Computed values

[PBEsol] hydroxylated (101) face of α-cristobalite SiO2 with 4.9 OH nm⁻² present as single silanols, band of the scissor of SiH2 bonded to N and O (one mode per cell) at the reacting site after the step O-SiMe3* + SiH2(NEt2)2 → O-SiH2(NEt2)* + SiMe3(NEt2) (earlier: SiMe3(NMe2) binds at O-H and loses NMe2 as HNMe2), computational cell 1.6 nm² in area (remark: not checked against measurements; the product may have lower forms; rough, from few k-points): IR intensity per cell summed over both in-plane directions = 37 km/mol